| compound | case | theory | remark | quadrupole coupling C_Q of ¹⁷O [MHz] |
|---|---|---|---|---|
| amorphous InGaZnO4 (cooled at 270 K/ps) | O atom (bonded to 1 In, 2 Ga and 1 Zn; 3.98 Å from the defect) at interstitial H (charge -1; as a hydroxyl; nearest metals Ga at 2.3 Å, Ga at 2.8 Å, In at 3.3 Å, In at 3.3 Å and In at 3.6 Å) | LAK on r2SCAN geometries | such values missed their lab check; a learned potential made the glass; metals trap two of the electrons, and in HSE06 such forms are almost never as stable as charge +1 | -1.73 |